DFT results

Crystal; Space group; Case; Theory; Remark; net spin magnetization integrated over the cell [μ_B]; Largest local magnetic moment (spin contribution) [μ_B]
In2 N3 Sc1; Cc, no. 9; substitutional Mg on the In site (site 2 of 2), 1 in 12; r2SCAN+rVV10; doubtful; 0.251; 0.075